First-principles data

[PBEsol] Co in Fm-3m, cubic, indium as a solute on the (111) face, stepped (332) slab, no reconstruction, step type: B (close-packed, triangular microfacet), terrace width: 11.3 Å, coverage: 1 In per 7.3 Å of step, adatom site: terrace hcp: magnetic moment on the In atom = 0.1 μ_B